DFT (r2SCAN) predicts that Ag1 K3 Np2 O9 (P-3m1) has a nearest neighbours (Np–O) of 1.93 Å, a nearest neighbours (Ag–O) of 2.35 Å and a nearest neighbours (K–O) of 2.98 Å. DFT (r2SCAN) gives CeAcB12 (P4/mmm) a nearest neighbours (B–B) of 1.65 Å, a nearest neighbours (Ce–B) of 3.05 Å and a nearest neighbours (Ac–B) of 3.07 Å. r2SCAN+rVV10 gives NaTl3Be2Cl8 (P-3m1) a nearest neighbours (Be–Cl) of 1.97 Å, a nearest neighbours (Na–Cl) of 2.68 Å and a nearest neighbours (Tl–Cl) of 2.99 Å. DFT (r2SCAN) predicts that KRh2SbAs (I4mm) has a nearest neighbours (Rh–As) of 2.41 Å, a nearest neighbours (Rh–Sb) of 2.60 Å and a nearest neighbours (K–As) of 3.46 Å. r2SCAN+U gives FeAl2(PO4)3 (P1) a nearest neighbours (P–O) of 1.53 Å, a nearest neighbours (Al–O) of 1.74 Å and a nearest neighbours (Fe–O) of 1.86 Å. DFT (r2SCAN) gives Al2 Ga5 (C2/c) a nearest neighbours (Ga–Al) of 2.68 Å and a nearest neighbours (Ga–Ga) of 2.74 Å. DFT (r2SCAN) predicts that Ga1 Mg1 Zn11 (C2/m) has a nearest neighbours (Zn–Zn) of 2.53 Å, a nearest neighbours (Zn–Ga) of 2.57 Å and a nearest neighbours (Mg–Zn) of 3.09 Å. r2SCAN+rVV10 predicts that Ba1 Cu2 Sb2 Se6 (P-1) has a nearest neighbours (Cu–Se) of 2.38 Å, a nearest neighbours (Sb–Se) of 2.62 Å and a nearest neighbours (Ba–Se) of 3.25 Å. DFT (r2SCAN) predicts that Sc2NiIr (P4/mmm) has a nearest neighbours (Sc–Ni) of 2.74 Å and a nearest neighbours (Sc–Ir) of 2.77 Å. DFT (r2SCAN) gives Ca3Pd3Al (Cmcm) a nearest neighbours (Pd–Al) of 2.51 Å, a nearest neighbours (Pd–Pd) of 2.76 Å and a nearest neighbours (Ca–Pd) of 3.00 Å. DFT (r2SCAN) gives Al2 Ba5 Si7 (C2/m) a nearest neighbours (Si–Si) of 2.43 Å, a nearest neighbours (Al–Si) of 2.44 Å and a nearest neighbours (Ba–Si) of 3.36 Å. r2SCAN+rVV10 predicts that C12H28Cl2CuN4O10 (P-1) has a nearest neighbours (H–O) of 0.97 Å, a nearest neighbours (N–H) of 1.02 Å, a nearest neighbours (H–C) of 1.09 Å, a nearest neighbours (O–Cl) of 1.45 Å and a nearest neighbours (N–Cu) of 2.02 Å. DFT (r2SCAN) gives Al2 Au2 Sr1 (I4/mmm) a nearest neighbours (Au–Al) of 2.58 Å and a nearest neighbours (Sr–Au) of 3.40 Å. r2SCAN+rVV10 gives Cr1 Se4 Tl4 (C2/m) a nearest neighbours (Cr–Se) of 2.53 Å and a nearest neighbours (Tl–Se) of 2.86 Å. DFT (r2SCAN) gives Mg1 Pt2 Sr1 Zr1 (I-4m2) a nearest neighbours (Mg–Pt) of 2.71 Å, a nearest neighbours (Pt–Pt) of 2.71 Å, a nearest neighbours (Zr–Pt) of 2.71 Å and a nearest neighbours (Sr–Pt) of 3.39 Å. DFT (r2SCAN) predicts that As3 S1 Sc8 Te4 (R-3m) has a nearest neighbours (Sc–S) of 2.65 Å, a nearest neighbours (Sc–As) of 2.69 Å and a nearest neighbours (Sc–Te) of 2.98 Å. DFT (r2SCAN) gives Al1 Fe6 Hf5 (Immm) a nearest neighbours (Hf–Fe) of 2.59 Å and a nearest neighbours (Fe–Al) of 2.67 Å. r2SCAN+rVV10 gives C5H12MgN2O9 (P-1) a nearest neighbours (H–O) of 0.97 Å, a nearest neighbours (N–H) of 1.03 Å, a nearest neighbours (H–C) of 1.08 Å, a nearest neighbours (C–O) of 1.25 Å, a nearest neighbours (N–C) of 1.35 Å and a nearest neighbours (Mg–O) of 2.01 Å. r2SCAN+U predicts that O22 Ti13 (P-1) has a nearest neighbours (Ti–O) of 1.83 Å. r2SCAN+rVV10 gives B1 Cl4 Tl1 (P-42_1c) a nearest neighbours (B–Cl) of 1.86 Å and a nearest neighbours (Tl–Cl) of 3.30 Å. r2SCAN+U predicts that Ir2 Ni1 O9 Sr3 (P-3m1) has a nearest neighbours (Ir–O) of 1.92 Å, a nearest neighbours (Ni–O) of 2.02 Å and a nearest neighbours (Sr–O) of 2.72 Å. DFT (r2SCAN) gives ZnInON (Pmc21) a nearest neighbours (Zn–N) of 1.98 Å, a nearest neighbours (Zn–O) of 2.05 Å and a nearest neighbours (In–N) of 2.12 Å. r2SCAN+U gives Cs2 Np1 O4 (I4/mmm) a nearest neighbours (Np–O) of 1.90 Å and a nearest neighbours (Cs–O) of 3.13 Å. DFT (r2SCAN) predicts that As4 Ca3 Pd2 Zn2 (P-3m1) has a nearest neighbours (Pd–As) of 2.42 Å, a nearest neighbours (Zn–As) of 2.54 Å, a nearest neighbours (Ca–As) of 3.03 Å and a nearest neighbours (Ca–Pd) of 3.19 Å. DFT (r2SCAN) gives Ga4 Ir1 Pd2 Sr1 (R-3m) a nearest neighbours (Pd–Ga) of 2.59 Å, a nearest neighbours (Ir–Ga) of 2.61 Å and a nearest neighbours (Sr–Ga) of 3.23 Å. DFT (r2SCAN) gives Cu2 Ga2 Mg1 Sc1 (P-3m1) a nearest neighbours (Cu–Ga) of 2.45 Å, a nearest neighbours (Sc–Ga) of 2.86 Å and a nearest neighbours (Mg–Cu) of 2.92 Å. DFT (r2SCAN) predicts that B3 Cr1 Mo1 (Cmcm) has a nearest neighbours (B–B) of 1.75 Å, a nearest neighbours (Cr–B) of 2.14 Å and a nearest neighbours (Mo–B) of 2.36 Å. r2SCAN+rVV10 predicts that Mn1 Te4 Ti1 (P-3m1) has a nearest neighbours (Mn–Te) of 2.69 Å and a nearest neighbours (Ti–Te) of 2.77 Å. r2SCAN+rVV10 gives Bi1 Ga1 In1 (P2_1/m) a nearest neighbours (Ga–Ga) of 2.74 Å, a nearest neighbours (In–Ga) of 2.83 Å and a nearest neighbours (Ga–Bi) of 2.89 Å. DFT (r2SCAN) gives La4 Mg3 (I4/mmm) a nearest neighbours (Mg–Mg) of 3.10 Å and a nearest neighbours (La–Mg) of 3.50 Å. DFT (r2SCAN) predicts that Ag1 Mn1 Zn3 (Cmcm) has a nearest neighbours (Zn–Zn) of 2.43 Å, a nearest neighbours (Ag–Zn) of 2.69 Å and a nearest neighbours (Mn–Mn) of 2.80 Å. r2SCAN+rVV10 gives Br6 Ga1 Hf1 Li1 (P-31c) a nearest neighbours (Hf–Br) of 2.61 Å, a nearest neighbours (Li–Br) of 2.70 Å and a nearest neighbours (Ga–Br) of 3.05 Å.